Calculated properties

Q: What does r2SCAN+D3(BJ) give for W3MoS2Te6 in Pm?
A: The formation energy is -0.34 eV per atom.

Q: What does PBEsol give for Ge2BiIn3Te8 in Pm?
A: The formation energy is -0.06 eV per atom.

Task: estimate the r2SCAN+rVV10 result for trigonal Zn$_2$SeTe in No. 156.
Answer: formation energy -0.64 eV per atom

Q: What does PBEsol give for tetragonal HfZrN$_2$ in No. 123?
A: The formation energy is -1.96 eV per atom.

Q: What does PBE+U give for monoclinic W$_2$MnAgO$_8$ in No. 15?
A: The formation energy is -1.90 eV per atom.

Q: What does PBEsol give for tetragonal Ga$_2$PC$_2$ in No. 139?
A: The formation energy is 0.93 eV per atom.

Q: What does LDA give for tetragonal Zr$_2$CS$_2$ in No. 139?
A: The formation energy is -0.93 eV per atom.

Q: What does SCAN give for hexagonal B$_2$NAs in No. 187 (remark: doubtful: it includes the strain energy of another functional's geometry)?
A: The formation energy is 0.63 eV per atom.

Task: estimate the PBEsol result for rhombohedral In$_2$NSb in No. 160.
Answer: formation energy 0.28 eV per atom

Task: estimate the r²SCAN result for orthorhombic PtIrSi$_2$ in No. 31 (remark: doubtful: it includes the strain energy of another functional's geometry).
Answer: formation energy -0.77 eV per atom

Q: What does PBEsol give for In2AsSb in P-4m2?
A: The formation energy is -0.11 eV per atom.

Q: What does PET-MAD-S 1.6 (machine-learned potential) give for orthorhombic TaGeSi in No. 43?
A: The formation energy is -0.31 eV per atom.

Task: estimate the PBEsol result for Zr2AgNi in P4/mmm.
Answer: formation energy -0.20 eV per atom

Task: estimate the PBEsol result for orthorhombic Ge$_2$N$_2$O in No. 36 (remark: doubtful).
Answer: formation energy -0.62 eV per atom

Q: What does LDA give for SrCaHf2O6 in P4/mmm (remark: doubtful: it includes the strain energy of another functional's geometry)?
A: The formation energy is -3.83 eV per atom.

Task: estimate the PBEsol result for monoclinic BiPTa$_2$O$_4$Se$_4$ in No. 8.
Answer: formation energy -1.31 eV per atom